DFT results

| Crystal | Space group | Case | Method | Remark | Surface energy σ [J/m^2] |
|---|---|---|---|---|---|
| half-Heusler MnPtSn | F-43m | (311) surface | DFT (r2SCAN) | - | 1.29 |
| thorium aluminum silicide (Th2Al3Si) | Pmm2, no. 25 | (010) surface plane | DFT (r2SCAN) | - | 1.22 |
| Y3Ag intermetallic | Pnma, no. 62 | (110) surface plane | DFT (r2SCAN) | - | 1.11 |
| LiFe6Ge4 | R-3m | (02-21) surface | DFT (r2SCAN) | - | 1.36 |
| Al2SiS | I-42d | (211) surface | r²SCAN+rVV10 | - | 1.01 |
| rubidium strontium chloride (Rb2SrCl4) | Pbam, no. 55 | (101) surface plane | DFT (r2SCAN) | - | 0.26 |
| calcium aluminum silicide (Ca2Al3Si) | R-3m, no. 166 | (0001) surface plane | DFT (r2SCAN) | - | 0.89 |
| Ti2Ni3Zn | P-3m1 | (10-13) surface | DFT (r2SCAN) | - | 1.98 |
| bismuth manganese iron oxide (Bi4MnFe3O12) | P1, no. 1 | (001) surface plane | DFT (r2SCAN) | may be polar | 0.85 |
| neodymium iron boride (NdFe4B4) | P42/n, no. 86 | (120) surface plane | DFT (r2SCAN) | - | 2.21 |
| PbPo(331) | Fm-3m, no. 225 | - | r²SCAN+rVV10 | - | 0.45 |
| Ca2In | Pnma | (112) surface | DFT (r2SCAN) | - | 0.70 |
| MnNi2 | I41/amd | (100) surface | DFT (r2SCAN) | - | 2.28 |
| Ag6MgF12 | R-3 | (11-20) surface | DFT (r2SCAN) | - | 0.30 |
| Sr2Bi | I4/mmm | (110) surface | r²SCAN+rVV10 | - | 0.70 |
| CoBe3 intermetallic | I4/mmm, no. 139 | (101) surface plane | DFT (r2SCAN) | - | 2.66 |
| LaPd2Al2 intermetallic | P4/nmm, no. 129 | (001) surface plane | DFT (r2SCAN) | - | 1.31 |
| Fe5Co4 intermetallic | I4/mmm, no. 139 | (110) surface plane | DFT (r2SCAN) | - | 2.60 |
| Y2Ru2O7 | Fd-3m | (111) surface | DFT (r2SCAN) | may be polar | 1.30 |
| Mn3Al2B2 | Cmmm | (111) surface | DFT (r2SCAN) | - | 1.83 |
| titanium chromium carbide (TiCrC2) | R-3m, no. 166 | (10-14) surface plane | DFT (r2SCAN) | - | 1.52 |
| Zr3Zn11 | Immm | (011) surface | DFT (r2SCAN) | - | 1.52 |
| yttrium germanide (Y5Ge3) | P63/mcm, no. 193 | (10-12) surface plane | DFT (r2SCAN) | - | 1.16 |
| CuGa2AsS2 | I-4m2 | (001) surface | r²SCAN+rVV10 | may be polar | 1.45 |